Simulation summary

1. Ir2ZrGa (space group I4/mmm): PBE theoretical density 14.07 g/cm^3, cohesion energy 6.62 eV atom⁻¹, DOS(E$_F$) 0.26 per eV per atom
2. LaPtSb (space group P6$_3$mc): PBE theoretical density 9.04 g/cm^3, cohesion energy 5.24 eV atom⁻¹, DOS(E$_F$) 0.40 per eV per atom
3. AgHgI$_6$In (space group C2): PBE theoretical density 2.52 g/cm^3, cohesion energy 1.82 eV atom⁻¹
4. orthorhombic BaI2 (space group Pnma): r2SCAN+rVV10 theoretical density 5.19 g/cm^3, energy above the lowest-energy combination of other phases -306 meV/atom, cohesion energy 3.81 eV atom⁻¹ [observed: density = 5.236 g/cm³ (orthorhombic), cohesive energy = 237 kcal/mol]